First-principles data

Crystal	Symmetry	System	Theory	Electron affinity [eV]	experiment
GaAl2As2P(11-20) surface	P3m1	4.0 Å film	DFT (PBEsol)	3.79	-
Mg2SSe(11-20) surface	P3m1	12.5 Å film	HSE06@PBE	3.08	-
gallium monophosphide(110) surface	-	9.6 Å film	PBE+D3(BJ)	4.28	electron affinity = 3.45 eV (single crystal, (110) face, cleaved surface, approximate preliminary value, photoemission)
PbO	P4/nmm	sheet, 4 layers	rVV10	2.95	-
2H-tungsten(IV) telluride	-	freestanding sheet, 3 layers	r2SCAN+rVV10	3.78	-
chalcopyrite cadmium tin diarsenide(110) surface	-	8.6 Å film	PBEsol+D3(BJ)	4.32	CdSnAs2 (I-42d): electron affinity = 4.9 eV
phenacite-type trigermanium tetranitride(0001) surface	-	4.7 Å film	DFT (PBE)	5.71	-
B2NP(11-20) surface	R3m	7.3 Å film	DFT (PBE)	4.82	-
TiBrCl(100) surface	P4/nmm	11.5 Å film	DFT (PBEsol)	3.98	-
Cd2ZnTe3(11-20) surface	P3m1	4.6 Å film	HSE06@PBE	3.17	-
AgBiO2(110) surface	Pmc2_1	10.6 Å film	DFT (PBEsol)	2.87	-
In5GaTe5Se	-	freestanding sheet	SCAN	4.17	-